Simulation summary

formula	system	method	remark	⁷³Ge isotropic HF parameter a [MHz]	anisotropic ⁷³Ge hyperfine coupling constant b (A∥ = a + 2b) [MHz]
diamond-cubic Ge	Mg substitutional (MgGe), at the measured lattice, charge -1, spin 1/2, about Cs symmetry, nucleus: Ge with 3 Ge at 2.42 to 2.44 Å and 1 Mg at 2.51 Å, 4.17 Å from the atom with the most spin, mean of 2 alike	DD-PBE0 on HSE06 geometries	not fully relaxed; probably depends on the cell's size; sensitive to the k-mesh; the isotropic part lacks core polarization	-3.86	-1.74